Simulation summary

Within DFT (r2SCAN), a Mg atom occupying a Zr lattice site in monoclinic ZrO2 in #14 (total magnetic moment 1 μB for q = +1 and 0 μB for q = 0) (remark: the same atoms are lower as another defect; the host also self-traps holes; such energies were too low in their lab check) is found to have a vertical absorption energy for exciting a valence band electron to the defect at charge +1 of 1.44 eV.